DFT results

adsorbed SiH₂Cl₂ on unpassivated Si(100) with a p(2×2) buckled-dimer reconstruction, adsorbed as the whole molecule, 0.85 per square nanometre; r²SCAN+rVV10 (remark: at best metastable, as a reacted form is lower in r2SCAN+rVV10); surface deformation energy 0.05 eV; adsorbate deformation energy 0.04 eV; E_int between the deformed adsorbate and surface -0.56 eV; dispersion component of the adsorption energy from the nonlocal correlation functional -0.25 eV; zero-point vibrational energy difference upon adsorption 0.01 eV; highest harmonic vibrational frequency of the adsorbate 2307 cm^-1
SiMe3F adsorbed on Ru(0001), with a full layer of H in fcc hollows, adsorbed as the whole molecule, 0.99 per square nanometre; r²SCAN+rVV10; surface deformation energy 0.00 eV; adsorbate deformation energy 0.01 eV; E_int between the deformed adsorbate and surface -0.41 eV; dispersion component of the adsorption energy from the nonlocal correlation functional -0.32 eV
imidazole adsorbed on β-Si3N4(0001) with 6.0 F and 6.0 NH per nm², adsorbed as the whole molecule, 0.67 per square nanometre; r²SCAN+rVV10; surface deformation energy 0.05 eV; adsorbate deformation energy 0.01 eV; E_int between the deformed adsorbate and surface -0.65 eV; dispersion component of the adsorption energy from the nonlocal correlation functional -0.25 eV
HfF₄ adsorbed on hydroxylated monoclinic HfO₂(1̄11) with 2.3 × 10¹⁴ terminal and 2.3 × 10¹⁴ bridging OH per cm², adsorbed as the whole molecule, 0.76 per square nanometre; r²SCAN+rVV10; surface deformation energy 1.17 eV; adsorbate deformation energy 1.48 eV; E_int between the deformed adsorbate and surface -6.25 eV; dispersion component of the adsorption energy from the nonlocal correlation functional -0.39 eV; zero-point vibrational energy difference upon adsorption 0.05 eV; highest harmonic vibrational frequency of the adsorbate 643 cm^-1
atomic H adsorbed on Ge(100)-(2×1), with one H on each dimer atom, surface concentration 0.78E14 cm-2; r²SCAN+rVV10 (remark: at best metastable, as a reacted form is lower in r2SCAN+rVV10; a bond of the surface opens); surface deformation energy 1.99 eV; E_int between the deformed adsorbate and surface -3.34 eV; dispersion component of the adsorption energy from the nonlocal correlation functional -0.02 eV; zero-point vibrational energy difference upon adsorption 0.20 eV; highest harmonic vibrational frequency of the adsorbate 2046 cm^-1
SiCl₂ adsorbed on α-cristobalite SiO₂(101) with 2.4 –OSi(CH3)3 and 2.4 –OH per nm², adsorbed as the whole molecule, 0.61 per square nanometre; r²SCAN+rVV10 (remark: distant slab atoms move, so it may depend on the cell's size; one of several forms of this termination; at best metastable, as a reacted form is lower in r2SCAN+rVV10); surface deformation energy 0.38 eV; adsorbate deformation energy 0.06 eV; E_int between the deformed adsorbate and surface -1.20 eV; dispersion component of the adsorption energy from the nonlocal correlation functional -0.37 eV; zero-point vibrational energy difference upon adsorption 0.03 eV; highest harmonic vibrational frequency of the adsorbate 460 cm^-1
SiBr4 adsorbed on bare Co(0001), coverage 1.19 per nm², intact; r²SCAN+rVV10 (remark: at best metastable, as a reacted form is lower in r2SCAN+rVV10); surface deformation energy 0.05 eV; adsorbate deformation energy 0.03 eV; E_int between the deformed adsorbate and surface -0.86 eV; dispersion component of the adsorption energy from the nonlocal correlation functional -0.60 eV; zero-point vibrational energy difference upon adsorption 0.00 eV; highest harmonic vibrational frequency of the adsorbate 482 cm^-1
SiCl4 adsorbed on bare monoclinic ZrO2(-111), coverage 0.75 per nm², intact; r²SCAN+rVV10 (remark: at best metastable, as a reacted form is lower in r2SCAN+rVV10); surface deformation energy 0.99 eV; adsorbate deformation energy 2.32 eV; E_int between the deformed adsorbate and surface -5.04 eV; dispersion component of the adsorption energy from the nonlocal correlation functional -0.51 eV; zero-point vibrational energy difference upon adsorption 0.02 eV; highest harmonic vibrational frequency of the adsorbate 822 cm^-1
AlMe2Cl adsorbed on bare monoclinic WO3(001), adsorbed as the whole molecule, 0.92 per square nanometre; r²SCAN+rVV10 (remark: at best metastable, as a reacted form is lower in r2SCAN+rVV10); surface deformation energy 0.47 eV; adsorbate deformation energy 0.52 eV; E_int between the deformed adsorbate and surface -2.78 eV; dispersion component of the adsorption energy from the nonlocal correlation functional -0.39 eV
In(acac)3 adsorbed on bare wurtzite ZnO(10-10), adsorbed as the whole molecule, 0.54 per square nanometre; r²SCAN+rVV10 (remark: partly dissociated, with a bond stretched by over 18%); surface deformation energy 1.61 eV; adsorbate deformation energy 3.85 eV; E_int between the deformed adsorbate and surface -9.56 eV; dispersion component of the adsorption energy from the nonlocal correlation functional -1.28 eV
AlMe2(OiPr) adsorbed on bare amorphous InGaZnO4, adsorbed as the whole molecule, 0.86 per square nanometre; r²SCAN+rVV10 (remark: one small patch, and a learned potential made the glass); surface deformation energy 0.64 eV; adsorbate deformation energy 1.00 eV; E_int between the deformed adsorbate and surface -5.03 eV; dispersion component of the adsorption energy from the nonlocal correlation functional -0.48 eV
HfCl₄ adsorbed on AlN(101̄0), with one F on each top Al and one H on each top N, adsorbed as the whole molecule, 1.08 per square nanometre; r²SCAN+rVV10; surface deformation energy 0.21 eV; adsorbate deformation energy 0.81 eV; E_int between the deformed adsorbate and surface -2.41 eV; dispersion component of the adsorption energy from the nonlocal correlation functional -0.47 eV; zero-point vibrational energy difference upon adsorption 0.02 eV; highest harmonic vibrational frequency of the adsorbate 390 cm^-1
OH adsorbed on bare Rh(111), coverage 1.01 per nm², intact; r²SCAN+rVV10; surface deformation energy 0.12 eV; adsorbate deformation energy 0.01 eV; E_int between the deformed adsorbate and surface -3.23 eV; dispersion component of the adsorption energy from the nonlocal correlation functional -0.15 eV; zero-point vibrational energy difference upon adsorption 0.12 eV; highest harmonic vibrational frequency of the adsorbate 3775 cm^-1
BI3 adsorbed on hydroxylated α-Al2O3(0001), with 15.3 bridging OH per nm², coverage 0.73 per nm², intact; r²SCAN+rVV10 (remark: a bond of the surface opens); surface deformation energy 4.16 eV; adsorbate deformation energy 2.92 eV; E_int between the deformed adsorbate and surface -8.81 eV; dispersion component of the adsorption energy from the nonlocal correlation functional -0.52 eV; zero-point vibrational energy difference upon adsorption 0.03 eV; highest harmonic vibrational frequency of the adsorbate 1271 cm^-1
EtCOOH adsorbed on Ir(111), with a quarter layer of O in fcc hollows (2×2), coverage 0.98 per nm², intact; r²SCAN+rVV10 (remark: at best metastable, as a reacted form is lower in r2SCAN+rVV10); surface deformation energy 0.09 eV; adsorbate deformation energy 0.21 eV; E_int between the deformed adsorbate and surface -1.62 eV; dispersion component of the adsorption energy from the nonlocal correlation functional -0.41 eV
CHF3 adsorbed on TiN(111), with a full layer of O in the places of the next N, coverage 1.08 per nm², intact; r²SCAN+rVV10 (remark: an idealized termination); surface deformation energy 0.00 eV; adsorbate deformation energy 0.00 eV; E_int between the deformed adsorbate and surface -0.23 eV; dispersion component of the adsorption energy from the nonlocal correlation functional -0.16 eV; zero-point vibrational energy difference upon adsorption 0.01 eV; highest harmonic vibrational frequency of the adsorbate 3107 cm^-1